First-principles data

## Rb2KCoH6 (rubidium potassium cobalt hydride) [Fm-3m]
PET-OMat-S+D3(BJ) (machine-learned potential) results
volume per atom: 14.2 Å³ per atom

## MgSc3In2 [P4/mmm], (110) surface, 5.0 Å film
LDA results
work function: 4.19 eV